{"compound": "Ir-Zn-Ga-Al compound Ir4Zn2GaAl", "space_group": "P4/mmm", "method": "r²SCAN+rVV10", "work of adhesion to Cu(111) by r2SCAN+rVV10 [J/m²]": 3.84}